First-principles data

## sodium strontium ruthenium silicide (NaSr2Ru2Si2) (I4/mmm)
DFT (r2SCAN) results
bulk modulus: 33 GPa